r2SCAN+U+rVV10 predicts that MnIn2SnI6 in R3 has a band centre from the valence band top (filled shells, Sn 5s) of -5.52 eV, an electrons per atom (filled shells, Sn 5p) of 1.7, an electrons per atom (filled shells, I 5p) of 5.3 and a band centre from the valence band top (filled shells, I 5p) of -2.08 eV.